First-principles data

r2SCAN+D4 predicts that AsTeCl (P3m1) has a formation energy of -0.40 eV/atom. r2SCAN gives PtAuF6 (C2/c) a maximum local magnetic moment of 0.54 μB, a magnetization of 0.00 T and an energy by which FM order is favored over the best competing order of -19 meV per magnetic atom. PBE predicts that Li3Zn2H5(BH4)2 (C2) has a formation energy of -0.17 eV/atom. PBE gives PrPtSi (No. 109) a volume per atom of 21.9 Å³ per atom. r2SCAN gives BaAlBO<sub>4</sub> (No. 159) a calculated density of 4.47 g/cc, an E<sub>compound</sub> − E<sub>competing</sub> phases of 27 meV atom⁻¹ and a cohesive energy E<sub>c</sub> of 6.40 eV/atom. HSE06 gives SrZrTeSe2 (Pnma) a theoretical minimum direct energy gap of 0.45 eV. r2SCAN gives Dy<sub>2</sub>CdS<sub>4</sub> (No. 227) a formation energy of -1.96 eV/atom. r2SCAN predicts that NaLiMn2Cl6 (P21212) has a calculated density of 2.82 g/cc, an E<sub>compound</sub> − E<sub>competing</sub> phases of 59 meV atom⁻¹ and a cohesive energy E<sub>c</sub> of 3.44 eV/atom. r2SCAN gives LuCuBeS<sub>3</sub> (No. 36) a formation energy of -1.35 eV/atom. PBEsol+DMFT at 600 K with a fixed double counting predicts that Ti<sub>4</sub>FeSi<sub>3</sub> (No. 140) (double counting: fixed, kelvin: 600) has a magnetic-ion share of the DMFT DOS at the gap edge where that share is smaller (0 if gapless or if a wide band sets the gap) of 0.0 %. HSE06 predicts that CaYCuS<sub>3</sub> (No. 63) has a theoretical minimum direct energy gap of 2.13 eV, a calculated density of 3.89 g/cc and an E<sub>compound</sub> − E<sub>competing</sub> phases of 51 meV atom⁻¹. HSE06 predicts that lutetium arsenate (No. 88) has a theoretical minimum direct energy gap of 5.87 eV. PBEsol+DMFT at 600 K with a fixed double counting predicts that ThMgCo<sub>4</sub> (No. 216) (double counting: fixed, kelvin: 600) has a magnetic-ion share of the DMFT DOS at the gap edge where that share is smaller (0 if gapless or if a wide band sets the gap) of 0.0 %. r2SCANh gives Li<sub>7</sub>N<sub>2</sub>F (No. 65) a theoretical band-gap energy of 3.21 eV. r2SCAN gives UAsS (No. 129) (remark: the magnetic order is undecided) a magnitude of the spin polarization at the Fermi level of 73 %. r2SCAN predicts that LaPt<sub>2</sub>Al (No. 62) has a total magnetic moment per atom of 0.00 μB/atom.